crystal & case & theory & remark & harmonic vibrational wavenumber ν̃ [cm^-1] \\
\hline
OH-terminated α-cristobalite SiO2(101) with 4.9 single Si-OH groups per nm² & band of the Mo-O stretch of O bonded to Mo and Si (mixed with the Si-O stretch of O bonded to Mo and Si; one mode per cell) at the reacting site after the step O-MoCl4* + AlMe3 → O-MoMeCl3* + AlMe2Cl (earlier: MoCl5 binds at O-H and loses Cl as HCl), A_cell = 1.6 nm² & rev-vdW-DF2 & such values missed their lab check in r2SCAN+rVV10; the product may have lower forms & 949 \\